At the transition-state theory on rev-vdW-DF2//r2SCAN+rVV10 level, the reaction aniline → NHPh* + H* (by N-H scission, opening one of the surface's Si-O bonds) on amorphous SiO2 with 4.1 OH per nm² (1.45 nm² cell, gas at 10 Pa) (remark: this method missed its lab check on sticking probabilities; one patch of a glass that a learned potential made; the product can fall back, so it assumes a further step that takes 1 s; the slab has a lower form; with estimated vibrations) shows a log10 of the net turnover frequency in s⁻¹ at 150 °C, neglecting competing reactions of -11.1, a log10 of the net turnover frequency in s⁻¹ at 250 °C, neglecting competing reactions of -11.5, a log10 of the net turnover frequency in s⁻¹ at 350 °C, neglecting competing reactions of -12.0 and a log10 of the net turnover frequency in s⁻¹ at 450 °C, neglecting competing reactions of -12.4.
According to transition-state theory on optB88-vdW//r2SCAN+rVV10, the reaction MoO2(acac)2 → C10H13MoO6* + H* (by C-H scission; MoO2(acac)2 = bis(acetylacetonato)dioxomolybdenum) at a full inhibitor layer of acetic acid (bound by AcOH → C2H3O* + O* + ½ H2; 3.9 per nm²) on bare Mo(110) slab (1.54 nm² cell, gas at 10 Pa) (remark: not checked against measurements; assumes that the H is carried off; with estimated vibrations) has a log10 of the net turnover frequency in s⁻¹ at 150 °C, neglecting competing reactions of -26.4, a log10 of the net turnover frequency in s⁻¹ at 250 °C, neglecting competing reactions of -18.8 and a log10 of the net turnover frequency in s⁻¹ at 350 °C, neglecting competing reactions of -13.7.